HSE06+D3 run on SO2 (space group Aea2), +2% uniaxial strain along [010] finished: computed smallest direct gap = 5.161 eV, hole mass (harmonic mean over directions) = 2.090 m_e, energy relative to the unstrained cell = -0.026 meV/atom, uniaxial stress, positive in tension = 0.196 GPa
MACE-MPA-0 (machine-learned potential) run on NdCuIn₃ (space group I4mm, tetragonal) finished: energy of formation = -0.32 eV/atom
rev-vdW-DF2 run on CSe (space group P2₁3, cubic) (remark: doubtful: two programs disagree under rev-vdW-DF2) finished: volume = 23.2 Å³/atom
DFT-LDA run on NbMnGa (space group P6₃/mmc, hexagonal) finished: elastic constant C33 = 331.9 GPa, elastic constant C44 = 56.51 GPa, largest spin moment on one atom = 2.061 μB, magnetocrystalline anisotropy (positive for an easy axis) = 0.012 meV/atom, magnetocrystalline anisotropy per volume (positive for an easy axis) = 0.144 MJ/m³, orbital moment of the most magnetic element = 0.052 μB
GGA-PBEsol run on ScHfNO₂ (space group I2₁2₁2₁, orthorhombic), (001) plane strained biaxially by -1% finished: volume = 11.9 Å³/atom
DFT-LDA run on BaAu₂SiS₃Se (space group P1, triclinic) finished: computed smallest direct gap = 1.599 eV
GGA-PBEsol run on MgCu₂SiS₂Se₂ (space group C2, monoclinic) (remark: without LO-TO splitting) finished: top optical phonon = 481 cm-1
GGA-PBEsol run on CuSiP₂ (space group Ima2, orthorhombic) finished: computed band gap = 0.00 eV
GGA-PBEsol run on ZnMn₂TiO₆ (space group R3, rhombohedral) finished: elastic constant C44 = 46.70 GPa, largest spin moment on one atom = 3.760 μB, Poisson's ratio (Hill average) = 0.337, longitudinal speed of sound in a polycrystal = 6.990 km/s, transverse speed of sound in a polycrystal = 3.466 km/s, elastic Debye temperature = 539.6 K
HSE run on Y₂Au₃Si (space group Pmm2, orthorhombic), (100) plane strained biaxially by +1.5% finished: computed band gap = 0.00 eV
HSE06+D3 run on C10H22Cl4Se2Sn (space group C2/c), at 2 GPa finished: computed smallest direct gap = 4.018 eV
GGA-PBEsol run on Y2ScRu9 (space group R-3m) finished: density of states within about 0.4 eV of the Fermi level = 1.286 states/eV per atom, spin polarisation near the Fermi level = 0.15 %, largest spin moment on one atom = 0.093 μB
r²SCAN+rVV10 run on SrMnCl₄ (space group P2/m, monoclinic), moments aligned ↑↑↓ finished: computed band gap = 3.33 eV
GGA-PBEsol run on FePdS₂ (space group P6̄m2, hexagonal), under 4 GPa pressure finished: computed band gap = 0.00 eV
GGA-PBEsol run on La₆BiSbSe₆ (space group Cm, monoclinic) finished: mean electron mass = 0.46 m_e
PET-MAD-S 1.6 (machine-learned potential) run on ordered Cs₂Rb₀.₅K₀.₅As (space group P6̄m2, hexagonal) finished: energy of formation = -0.43 eV/atom
RPA@PBEsol run on Ni₄N₃ (space group I4/mmm, tetragonal) (remark: doubtful: it includes the strain energy of another functional's geometry) finished: energy of formation = 0.46 eV/atom
r²SCAN run on ordered SnSe₁.₅Te₀.₅ (space group P6̄m2, hexagonal), keeping the Ti₂Se₃Te lattice finished: density of states within about 0.4 eV of the Fermi level = 0.405 states/eV per atom
r²SCAN+D3(BJ) run on NbHgI4 (space group C2/m) finished: volume = 37.5 Å³/atom
GGA-PBEsol run on ZrCo₃ (space group Pm3̄m, cubic), keeping the ZrIr₃ lattice finished: elastic constant C12 = 54.97 GPa, elastic constant C44 = 51.07 GPa, largest spin moment on one atom = 1.106 μB, Poisson's ratio (Hill average) = 0.275, longitudinal speed of sound in a polycrystal = 4.067 km/s, transverse speed of sound in a polycrystal = 2.267 km/s
GLLB-SC run on Ta4Rh5P5 (space group I-4), at 4 GPa finished: computed band gap = 1.52 eV
GGA-PBEsol run on Pb₂ZnSeTe₂ (space group I4/mmm, tetragonal) finished: volume = 29.6 Å³/atom
v2-sregTM run on MnMo₇ (space group P4/mmm, tetragonal) (remark: doubtful: the run may have ended in a false, metastable or unconverged electronic or spin state) finished: largest spin moment on one atom = 2.286 μB
GGA-PBEsol run on In₈N₇Sb (space group P4̄m2, tetragonal) finished: volume = 17.2 Å³/atom
mBEEF run on γ-MoC (space group P6̄m2, hexagonal), (0001) plane strained biaxially by +1.5% finished: density of states within about 0.2 eV of the Fermi level = 0.207 states/eV per atom, mean Fermi velocity = 5.797 10⁵ m/s, energy relative to the unstrained cell = 10.72 meV/atom, mean in-plane stress, positive in tension = 11.16 GPa
GGA-PBEsol run on LaYIn₂O₆ (space group P4/mmm, tetragonal) (remark: doubtful) finished: hole mass (harmonic mean over directions) = 0.623 m_e
r²SCAN run on Ti₉Al₃C₂N (space group P3̄m1, trigonal), (101̄0) plane strained biaxially by -1.2% finished: density of states within about 0.4 eV of the Fermi level = 0.742 states/eV per atom, energy relative to the unstrained cell = 3.834 meV/atom, mean in-plane stress, positive in tension = -3.558 GPa
r²SCAN run on Ta7Co6 (space group R-3m), -1% biaxial strain in the (0001) plane finished: volume = 13.9 Å³/atom
HSE run on Zn₆NPBi₂ (space group Fm3̄m, cubic) finished: computed band gap = 0.00 eV
B3LYP run on Cs₂PtTeO₆ (space group P3̄m1, trigonal) finished: computed band gap = 4.73 eV
PET-MAD-S 1.6 (machine-learned potential) run on Ag₅Zn₃ (space group P4/mmm, tetragonal) finished: shear modulus (Hill average) = 27.18 GPa, Young's modulus (Hill average) = 73.64 GPa, elastic constant C11 = 124.2 GPa, elastic constant C12 = 58.63 GPa, elastic constant C13 = 75.80 GPa, elastic constant C33 = 94.08 GPa
PET-OMat-S (machine-learned potential) run on Mg₄FeSTe₄ (space group I4̄, tetragonal) (remark: without LO-TO splitting) finished: top optical phonon = 302 cm-1